Task: estimate the PET-OMat-S (machine-learned potential) result for CsRb3Cu2Sn2 (space group Pm, no. 6).
Answer: volume per atom 41.3 Å³ per atom

Task: estimate the vdW-DF3-opt1 result for HfTa6P4 (space group P-6m2, no. 187).
Answer: volume per atom 16.0 Å³ per atom